DFT results

When the reactant complex of the gas-phase reaction HfCp2Cl2 + cyclo[OSiH2OSiH2] → Hf(OSiH2OSiH2Cl)Cp2Cl (singlet; second reactant: a molecular model of a siloxane ring of two Si; surface modeled: silica) is calculated with ωB97X-D3(BJ), the Si-Cl internuclear distance for the bond formed in going from reactants to products is 2.74 Å and the Si-Cl Mayer bond order (bond formed by the reaction) is 0.27.
When the intermediate in the aqueous cleavage of the Si-Cl bond of Si(SiH3)3-Cl (a cluster model of silicon after a halogen's etch) by water (helped by HF) (3 further explicit waters, etchant at 1 mol/L, associative path; at this point: adduct) is calculated with B3LYP-D4/C-PCM, the distance between the central Si and the leaving Cl is 2.544 Å, the length of the new Si-O bond is 1.920 Å and the angle θ between the newly formed bond and the bond to the leaving group (LG) is 178 °.
When the pre-reaction complex of the gas-phase ligand exchange CuCl + SiH(CH3)3 → CuH + SiCl(CH3)3 (singlet) is calculated with ωB97X-D3(BJ), the Si-Cl internuclear distance for the bond formed in going from reactants to products is 4.34 Å and the Si-Cl Mayer bond order (bond formed by the reaction) is 0.00.
We ran ωB97X-V on the reactant complex of the gas-phase silylation Ni(tmeda)Cl2 + Si2H6 → Ni(tmeda)(SiH3)Cl + SiH3Cl (triplet; tmeda: tetramethylethylenediamine) and found that its Si-Cl internuclear distance for the bond formed in going from reactants to products is 3.52 Å and its Si-Cl Mayer bond order (bond formed by the reaction) is 0.03.
When the gas-phase insertion SiCl(CH3)3 + SiH2 → CH3Si(CH3)2SiH2Cl is calculated with ωB97X-D3(BJ), the silicon–chlorine distance across the broken bond in the product is 3.54 Å, the Si-Cl Mayer BO (cleaved bond, product) is 0.00, the Si-Si distance (new bond in the product) is 2.33 Å, the Si-Si Mayer bond order (new bond in the product) is 0.91, the Si-Cl distance in the product (new bond) is 2.08 Å and the Mayer bond order of the new Si-Cl bond in the product is 1.08.
We ran ωB97X-D3(BJ) on the activated complex in the gas-phase reaction between SiCl3(CH2CH2CH3) and Si(OH)(OSiH3)3 yielding SiCl2(OH)(CH2CH2CH3) and SiCl(OSiH3)3 (singlet path; second reactant: a molecular model of a lone silanol; surface modeled: silica) and found that its Si-Cl distance (forming bond) is 2.34 Å and its Mayer bond order (MBO) of the Si–Cl bond being formed is 0.65.
We ran ωB97X-D3(BJ) on the gas-phase reaction SiCl(CH3)3 + cyclo[NHSiH2NHSiH2] → Si(CH3)3(NHSiH2NHSiH2Cl) (second reactant: a molecular model of a silazane ring of two Si; surface modeled: silicon nitride) and found that its bond length r(Si–Cl) (reactant 1, reacting bond) is 2.08 Å, its MBO(Si–Cl) for the reacting bond in the first reactant is 1.09 and its Hirshfeld atomic charge on silicon in reactant 1 is 0.39 e.
We ran B3LYP-D4/C-PCM on the second intermediate in the aqueous cleavage of the Si-Cl bond of SiCl2(OH)-Cl by water (3 further explicit waters, in pure water, associative path; at this point: adduct) and found that its distance between the central Si and the leaving Cl is 2.415 Å.